{"formula": "MoSSe bilayer undergoing AbA BcB → AbA CaC interlayer sliding, layers Se-Mo-S (lower) and S-Mo-Se (upper) counted from the bottom", "case": "with -2% biaxial strain applied, stacking notation starts at the bottom, capitals mark anions", "xc": "HSE06-D3(BJ) on r²SCAN+rVV10 geometries", "remark": "not checked against measurements", "change in the electrostatic potential step (vacuum above minus below) [mV]": 110.5, "switchable 2D polarization (half the magnitude of the change in the vertical dipole per area) [pC/m]": 0.489}
{"formula": "bilayer of HfSSe (S-Hf-Se from the bottom) on HfSSe (Se-Hf-S from the bottom) sliding from AcB CaB to AcB AbC stacking", "case": "atomic planes listed from the bottom, A/B/C for anions and a/b/c for cations", "xc": "HSE06-D3(BJ) on r²SCAN+rVV10 geometries", "remark": "not checked against measurements", "change in the electrostatic potential step (vacuum above minus below) [mV]": 13.3, "switchable 2D polarization (half the magnitude of the change in the vertical dipole per area) [pC/m]": 0.059}
{"formula": "a bilayer of α-In2Se3-type In2S3 (fourfold side down) on α-In2Se3-type In2S3 (fourfold side up) sliding from AcBbA BcCaB to AcBbA CaAbC stacking", "case": "at +4% biaxial strain, sites lettered from the bottom, anions in capitals", "xc": "HSE06-D3(BJ) on r²SCAN+rVV10 geometries", "remark": "not checked against measurements", "change in the electrostatic potential step (vacuum above minus below) [mV]": -146.5, "switchable 2D polarization (half the magnitude of the change in the vertical dipole per area) [pC/m]": 0.649}
{"formula": "a bilayer of SnSSe (Se-Sn-S from the bottom) on PtSe2 sliding from AbC AcB to AbC BaC stacking", "case": "sites lettered from the bottom, anions in capitals, strained to a common lattice", "xc": "HSE06-D3(BJ) on r²SCAN+rVV10 geometries", "remark": "not checked against measurements", "change in the electrostatic potential step (vacuum above minus below) [mV]": -142.6, "switchable 2D polarization (half the magnitude of the change in the vertical dipole per area) [pC/m]": 0.631}